Computed values

ordered TlGaSe0.5Te1.5 [Fmm2], uniaxial strain ∥ [100]: -1.5%; LDA (remark: doubtful: the gap is so narrow that the bands may be crossed or inverted); calculated energy band gap 0.06 eV
Ga1 O3 Sc1 [R3]; r²SCANh; calculated direct band gap 5.594 eV
ordered MgS0.5Se0.5 [P-4m2], uniaxial strain ∥ [110]: -0.5%; vdW-DF2; V/N 26.2 Å³ per atom
Cd5 S5 Se1 Zn1 [P3m1], P = 0.5 GPa; GGA-PBE (remark: without LO-TO splitting); highest phonon wavenumber at q = 0 (without LO–TO splitting) 288 cm^-1
zinc-blende ZnS [F-43m], -3.6% biaxial strain in the (001) plane; Stillinger-Weber (force field); ΔE vs. the undeformed cell 20.21 meV per atom; mean in-plane stress σ∥ (positive = tensile) -5.422 GPa
ordered Zr0.5Ti0.5SeTe, 2D form, in-plane εxx = εyy = +3%; r²SCAN; mean normal membrane stress (tension positive) 1.739 N/m
Co2 Mn3 Ni1 [P-3m1]; SevenNet-0 (machine-learned potential); bulk modulus B0 123 GPa
Sn2SSe3, sheet; HSEsol; calculated direct band gap 1.567 eV